Calculations on Nb4Ge3 (I222) with DFT (r2SCAN) yield a formation enthalpy of -0.38 eV per atom.
With DFT (r2SCAN), we obtain for La2YGaO6 (R-3) a formation enthalpy of -3.31 eV per atom.
Calculations on In2PtRh3Sb2 (P2/m) with DFT (r2SCAN) yield a formation enthalpy of -0.51 eV per atom.
With HSEsol, we obtain for 2H-germanium a formation enthalpy of 0.02 eV per atom.
Experimentally, MgTe (wurtzite, P63mc) has a formation enthalpy of -209.3 kJ/mol (298 K). Calculations on MgTe (P42/mnm) with r2SCAN+rVV10 yield a formation enthalpy of -0.99 eV per atom.
Calculations on Bi5LaO9 (Cm) with r2SCAN+rVV10 yield a formation enthalpy of -1.70 eV per atom.
With hybrid DFT (HSE06), we obtain for O6Sr4V (I4/mmm) a formation enthalpy of -2.83 eV per atom.
With DFT (r2SCAN), we obtain for Sc2Co2In (P4/mbm) a formation enthalpy of -0.29 eV per atom.
Calculations on Ni4Pt3 (R3) with DFT (r2SCAN) yield a formation enthalpy of -0.07 eV per atom.
Calculations on AlNi4Si3 (Pm) with DFT (r2SCAN) yield a formation enthalpy of -0.48 eV per atom.
With DFT (r2SCAN), we obtain for AsLiMn (F-43m) a formation enthalpy of -0.66 eV per atom.
Calculations on CuErFeO5Sr (P4mm) with r2SCAN+U yield a formation enthalpy of -2.51 eV per atom.
With r2SCAN+rVV10, we obtain for FMoO5V (P1) a formation enthalpy of -2.34 eV per atom.
Calculations on MnO7SeW (P-1) with r2SCAN+U+rVV10 yield a formation enthalpy of -1.58 eV per atom.
With DFT (r2SCAN), we obtain for MoN6Tc2Zn2 (Cm) a formation enthalpy of -0.23 eV per atom.
With r2SCAN+U, we obtain for Al2CaMnO6 (P21/c) a formation enthalpy of -2.96 eV per atom.
In the lab, Ni3Sn (P63/mmc) shows a formation enthalpy of -99.6 kJ/mol, or -0.258 eV/atom (LT, 298 K, nominal composition Ni0.74Sn0.26, tin solution calorimetry). Calculations on D019 Ni3Sn with DFT (r2SCAN) yield a formation enthalpy of -0.13 eV per atom.
With DFT (r2SCAN), we obtain for Ca2H5LiRh (P4/mmm) a formation enthalpy of -0.61 eV per atom.
Calculations on CoO6Pd2Zr (P2/m) with r2SCAN+U yield a formation enthalpy of -1.63 eV per atom.
Calculations on RuSb4Y3 (Pbcm) with r2SCAN+rVV10 yield a formation enthalpy of -1.04 eV per atom.
With r2SCAN+rVV10, we obtain for CuGaP (P3m1) a formation enthalpy of -0.29 eV per atom.
With r2SCAN+U+rVV10, we obtain for Ni2O(OH)2 (R-3m) a formation enthalpy of -1.17 eV per atom.
With r2SCAN+U, we obtain for ScRhTiO6 (P312) a formation enthalpy of -2.45 eV per atom.
Calculations on Co2B6O9ClF2(NO3) (P3) with r2SCAN+U+rVV10 yield a formation enthalpy of -2.06 eV per atom.